DFT results

r²SCAN gives Mg$_2$Zr$_6$N$_9$ (C2/m, No. 12) (elements: metals) a lowest formation energy of an A$_B$ + B$_A$ antisite defect pair of 0.29 eV.
r²SCAN predicts that SnSiS$_4$ (I$\bar{4}$, No. 82) (elements: metals) has a lowest formation energy of an A$_B$ + B$_A$ antisite defect pair of 0.36 eV.
r²SCAN predicts that orthorhombic BaBi$_4$Ti$_4$O$_{15}$ (Cmc2$_1$, No. 36) (elements: metals) has a lowest formation energy of an A$_B$ + B$_A$ antisite defect pair of 0.12 eV.
r²SCAN gives SrAl$_2$C$_2$ (Amm2, No. 38) a lowest formation energy of an A$_B$ + B$_A$ antisite defect pair of 6.20 eV.
r²SCAN+rVV10 predicts that LaGa$_3$Te$_6$ (C2/c, No. 15) (elements: metals) (remark: another defect is cheaper) has a lowest formation energy of an A$_B$ + B$_A$ antisite defect pair of 2.55 eV.
PBEsol predicts that BaGe2 (P4332) (elements: metals) has a lowest formation energy of an A$_B$ + B$_A$ antisite defect pair of 2.97 eV.
HSE06 predicts that CsNd2CuSe4 (Cmcm) (elements: metals) (remark: another defect is cheaper) has a lowest formation energy of an A$_B$ + B$_A$ antisite defect pair of 2.44 eV.
r²SCAN gives Tb$_4$ReGa$_{12}$ (Im$\bar{3}$m, No. 229) a lowest formation energy of an A$_B$ + B$_A$ antisite defect pair of 1.32 eV.
r²SCAN gives Ti₂AuN (P6₃/mmc) a lowest formation energy of an A$_B$ + B$_A$ antisite defect pair of 3.52 eV.
PBEsol gives FeB-type ZrSi (elements: metals) a lowest formation energy of an A$_B$ + B$_A$ antisite defect pair of 5.42 eV.
r²SCAN gives Er3Pt (Pnma) (elements: metals) a lowest formation energy of an A$_B$ + B$_A$ antisite defect pair of 3.07 eV.
r²SCAN gives Lu3NbO7 (P1) (elements: metals) a lowest formation energy of an A$_B$ + B$_A$ antisite defect pair of 0.24 eV.
r²SCAN predicts that Y$_3$Al$_4$Si$_5$ (R$\bar{3}$m, No. 166) (elements: metals) has a lowest formation energy of an A$_B$ + B$_A$ antisite defect pair of 1.55 eV.
HSE06 predicts that Na$_2$InGaSe$_4$ (P2/m, No. 10) (elements: metals) has a lowest formation energy of an A$_B$ + B$_A$ antisite defect pair of 0.68 eV.
r²SCAN gives Hf2N2Te (P63/mmc) (elements: metals) (remark: another defect is cheaper) a lowest formation energy of an A$_B$ + B$_A$ antisite defect pair of 9.93 eV.
r²SCAN gives Co2B (I4/mcm) a lowest formation energy of an A$_B$ + B$_A$ antisite defect pair of 3.96 eV.